Computed values

evGW0@r2SCAN gives Al(Ga) (site 3 of 4) in orthorhombic Ga₂AsSb (space group Pmn2₁, #31) (substituted fraction x = 1/16) a calculated widest band gap in the vicinity of the Fermi level of 0.950 eV and a calculated occupied-unoccupied gap of 0.950 eV. Experiment gives undoped GaAs0.5Sb0.5 (alloy, F-43m) a band gap of 0.81 eV.

HSE gives a neutral Si vacancy in CaGa2SiN4 (space group I-42m) (32-atom cell) a calculated widest band gap in the vicinity of the Fermi level of 1.258 eV, a calculated occupied-unoccupied gap of 1.258 eV, a total spin magnetic moment of the cell of 4 μB and a maximum local spin moment of 0.713 μB.